Simulation summary

r²SCAN+rVV10 gives Sr on W's site in 2H-WS2 (space group P63/mmc) a Bader charge of the Sr atom (defect charge 0) of 1.29 e and a Bader charge of the Sr atom (defect charge -1) of 1.27 e. r2SCAN predicts that strontium incorporated on the tin sublattice (SrSn) in cassiterite (stannic oxide) has a Bader charge of the Sr atom (defect charge 0) of 1.58 e and a Bader charge of the Sr atom (defect charge -2) of 1.60 e. r²SCAN+rVV10 predicts that strontium incorporated on the tungsten sublattice (SrW) in 2H-tungsten(IV) selenide has a Bader charge of the Sr atom (defect charge -2) of 1.24 e.